Computed values

| compound | symmetry | case | method | result |
|---|---|---|---|---|
| CaLaCrVO6 | #7 | element: V | PBEsol+U+V | mean Hubbard parameter U from linear-response calculations 6.43 eV; average intersite interaction V with the ligands from linear-response theory 1.14 eV; d-state share of the valence band edge calculated with PBEsol+U+V 20 % |
| MgHg4Te5 | I-4 | - | r²SCAN | average volume per atom 35 Å3/atom |
| α-LiFeO2-type lithium indium oxide | - | - | AMSET without the carriers' screening of phonons (r²SCAN's bands fitted to HSE06's, with spin-orbit coupling) | hole mobility at 600 K (AMSET) 3 cm²/Vs; peak thermoelectric power factor (PF) for holes calculated with AMSET at 600 K 6.1 μW/(cm K²); AMSET thermopower at 600 K for 10¹⁹ cm⁻³ hole doping 500 μV K⁻¹; maximum p-type thermoelectric figure of merit at 600 K (assumed κ_L) 0.29; μ_h (AMSET, 600 K, second-best axis) 4 cm²/Vs; polar optical phonon scattering rate of holes in the pure crystal at 600 K 475.8 per ps |
| Y4MgIr | #216 | (111) facet | r²SCAN | γ_surf 1.0 J m⁻² |
| Y2MgGa2 | #127 | (211) facet | r²SCAN | workfunction 3.6 eV |
| TiW7 | Im-3m | - | Meep, on r²SCAN | photomask dense-line image contrast 90.2 %; mask ΔBF between two pitches 11.4 nm |
| NaSrGaF6 | #19 | - | r²SCAN | magnetization M 0.0 μ_B/atom |
| dolomite-type MnSn(BO3)2 | - | - | r²SCAN | theoretical E_g 2.5 eV |